* Si0.5Ge0.5(100), with OH on each dimer's Si and H on its Ge, on alternate sides of the row, O atom (in C5H8O2; bonded to H and C; donating an H bond to O) of reacted acetylacetone (enol) (inserted into a surface Ge-Si bond), coverage 0.82 per nm²: PBEsol ΔSCF on r2SCAN+rVV10 geometries (remark: not checked against measurements; one random arrangement of the alloy; other products may be lower) core-level O 1s binding-energy shift (relative to O bonded to H and C in gaseous Hacac) -1.38 eV
* molecular H2 interstitial defect in low-density a-InGaZnO4 (5.24 g/cc): HISS (remark: a learned potential made the glass; not checked against measurements) standard deviation over sites beside voids of the lowest single-hop barrier (charge 0, from H2 to one H on metal and a hydroxyl) 0.23 eV, standard deviation over sites beside voids of the lowest single-hop barrier (charge 0, H2 moves to another place) 0.53 eV
* amorphous ternary oxide containing indium and zinc in a mole ratio of 1 to 3, O atom (bonded to 1 In and 3 Zn at 1.96 to 2.12 Å), defect-free, melt-quenched sample 1: DFT-r2SCAN (remark: such values missed their lab check; a learned potential made the glass) quadrupole coupling C_Q of ¹⁷O 1.23 MHz, field-gradient asymmetry η 0.34
* gaseous GeH3(OH), name: hydroxygermane: CCSD(T)//ωB97X-D3(BJ) (remark: not checked against measurements; the ion is at best metastable) adiabatic electron affinity -0.77 eV, anion vertical detachment energy 0.64 eV